Calculated properties

Bi$_2$RuFeO$_6$ (C2/m) was studied in LDA (VWN), where its density of states within about 0.2 eV of the Fermi level equals 0.696 states/eV per atom, its spin polarisation near the Fermi level equals -33.27 % and its largest spin moment on one atom equals 3.121 μB. Ir2Ni (P-3m1) (on the lattice of Co2Ni) was studied in GGA-PBEsol, where its density of states within about 0.2 eV of the Fermi level equals 0.932 states/eV per atom and its mean Fermi velocity equals 5.155 10⁵ m/s. Within r²SCAN, CsSb (P6$_3$/mmc) is found to have a density of states within about 0.2 eV of the Fermi level of 4.577 states/eV per atom, a mean Fermi velocity of 0.866 10⁵ m/s and an energy relative to the P212121 structure of 1142 meV/atom. FePtPd$_2$ (Fm-3m) (at 4 GPa) was studied in GGA-PBE, where its density of states within about 0.2 eV of the Fermi level equals 0.756 states/eV per atom, its mean Fermi velocity equals 3.080 10⁵ m/s, its spin polarisation near the Fermi level equals -24.12 % and its largest spin moment on one atom equals 3.332 μB.